Computed values

transition-state theory on rev-vdW-DF2//r²SCAN+rVV10 gives tetrakis(tert-butoxo)hafnium adsorbed on a full inhibitor layer of butanethiol (bound by BuSH + OH* → C4H9S* + H2O; 3.3 per nm²) on amorphous HfO2 with 6.7 OH per nm² (1.19 nm² cell) (remark: not checked against measurements; crowded by its periodic images; one patch of a glass that a learned potential made; with estimated vibrations) an Arrhenius Ea for molecular desorption at 250 °C of 0.84 eV, a log10 of the rate constant for non-dissociative desorption in s⁻¹ at 150 °C of 10.9 and a log10 of the rate constant for non-dissociative desorption in s⁻¹ at 250 °C of 12.8.

HSE06 gives a Si monovacancy in low quartz (O2Si) (charge -1, spin 1/2, about C1 symmetry, nucleus: O with 2 Si at 1.61 Å, 2.5 Å from the atom with the most spin) (remark: this charge is never the stable one) a Np↑ − Np↓ in the atom's PAW sphere of 0.036 electrons.